First-principles data

Q: What does r2SCAN give for tetragonal Sr₂Au₃Al₄Sn [P4̄m2]?
A: The Fermi-level density of states is 0.38 per eV per atom.

Q: What does r2SCAN give for orthorhombic Y₃Fe [Pnma]?
A: The Fermi-level density of states is 0.97 per eV per atom.

Q: What does r2SCAN give for tetragonal ordered In₄.₅Ga₀.₅Bi [P4/mmm]?
A: The Fermi-level density of states is 0.40 per eV per atom.

Q: What does r2SCAN give for tetragonal Ca₂Rh₄InSb₃ [P4̄m2]?
A: The Fermi-level density of states is 0.54 per eV per atom.